Calculated properties

- O2 adsorbed on the Ru(0001)(2×2)-O surface with O in hcp hollows at 1/4 ML, 0.99 intact molecules per nm²: r2SCAN+rVV10 (remark: at best metastable, as a reacted form is lower in r2SCAN+rVV10) shortest bond from adsorbate O to surface Ru 1.97 Å, largest change in O-O bond length on adsorption 0.236 Å